{"compound": "hydroxyl-covered wurtzite-type ZnO(0001) bearing 5.6 bridge-bonded OH groups per square nanometer", "system": "surface Zn atom (bonded to 3 O, and to Cl of the adsorbate; 1.3 Å below the adsorbate-free surface's top heavy atom) beside reacted SiCl4 (split into Cl3Si (on O) and Cl (on Zn)), coverage 0.92 × 10¹⁴ cm⁻²", "method": "r²SCAN on r²SCAN+rVV10 geometries", "remark": "the slab has an unscreened polarization field; other products may be lower", "Bader charge of Zn (ground state) [e]": 1.24, "Bader charge of Zn (with the core hole, counting its charge) [e]": 1.82}